First-principles data

According to rSCAN, trigonal Al2In2PAs3 [P3m1, no. 156] (remark: doubtful: it includes the strain energy of another functional's geometry) has a ΔHf of -0.5 eV atom⁻¹.

According to r²SCAN+D3(BJ)-ATM, Ba2Ag2SeTeF2 [P4mm] has a CBM effective mass of 0.32 mₑ.

According to BLYP, hexagonal ZrHfGeN [P-6m2, no. 187] (using the HfZrSnN cell parameters) has a DOS near EF (about ±0.2 eV) of 0.406 states/eV per atom.

According to r²SCAN, rhombohedral BiYSc6O12 [R-3, no. 148] (remark: doubtful: two programs disagree under PBEsol) has a CBM effective mass of 3.42 mₑ.

According to PET-OMat-S (machine-learned potential), trigonal RuZrHfN3 [P3m1, no. 156] has a bulk modulus B of 255 GPa.

At the r²SCAN level, monoclinic AlZnCu4 [C2/m, no. 12] (+1.5% biaxial strain parallel to (100)) (remark: doubtful: it relaxed to a cell whose proportions differ from the given one's by over 8%; without LO-TO splitting) shows a maximum zone-center phonon frequency (no LO-TO splitting) of 298 cm-1.

According to PBEsol+D3(BJ), InGa2AlSb4 [Pmm2] has a computed band gap of 0.2 eV.

At the PBEsol level, tetragonal Ga2BaSb [P4mm, no. 99] (remark: without LO-TO splitting) shows a maximum zone-center phonon frequency (no LO-TO splitting) of 167 cm-1.